Computed values

compound	system	theory	remark	per-cell infrared absorption intensity for light polarized normal to the surface [km/mol]
OH-terminated α-cristobalite SiO2(101) with 4.9 single Si-OH groups per nm²	band of the antisymmetric deformation of CH3 bonded to Si (4 modes per cell) at the reacting site after the step O-H* + SiMe3(OEt) → O-SiMe2(OEt)* + CH4, 1.6 nm² per periodic cell	r2SCAN+rVV10	not checked against measurements; the product may have lower forms	6.2